Simulation summary

r²SCAN+rVV10//rev-vdW-DF2 predicts that the reaction MoI* → Mo* + I* on Mo(110) precovered with 8.0 O per nm² (1.12 nm² cell) (remark: the same calculation in rev-vdW-DF2 missed its lab check on clean surfaces' barriers; the barrier may be too high, as the path starts above the reactants' lowest state; the layer rearranges into a higher form than its reference, and a lower one may exist) has an energy of the transition state less that on the clean surface, both relative to the gas of 1.89 eV.